Computed values

A Zn atom (bonded to 3 O at 1.97 to 2.09 Å and 1 C at 2.04 Å; bonded to the added C; 3.8 Å into the amorphous InGaZn4O7 from the interface) at C on O's site with added H (charge 0; spin moment 1 μB; 1.4 Å into the amorphous InGaZn4O7 from the interface) in a stack of a-Al2O3-coated a-InGaZn4O7 was studied in PBEsol ΔSCF on HSE06 geometries (remark: atoms' shifts narrowly missed their lab check; one small model of the interface; includes a wider rearrangement of the stack; a lower structure may be missing), where its zinc 2p chemical shift excluding final-state screening, referred to the average photoemission line inside the amorphous InGaZn4O7 film without the defect equals 0.31 eV and its Zn 2p CLS, screening part (ref. mean line inside defect-free a-InGaZn4O7) equals -0.41 eV.

The complex formed by a substitutional zinc impurity and a substitutional aluminum impurity (Zn_Si–Al_Si) in diamond cubic silicon (space group Fd-3m, cubic) (charge -1, atom: Zn with 3 Si at 2.32 to 2.33 Å and 1 Al at 2.75 Å, part of the defect) was studied in r²SCAN ΔSCF (remark: such values missed their lab check, which had only other elements; one k-point can split like atoms by about 0.3 eV), where its initial-state contribution to the Zn 2p core-level shift relative to substitutional Zn on the Si site in charge state -2 equals 0.90 eV.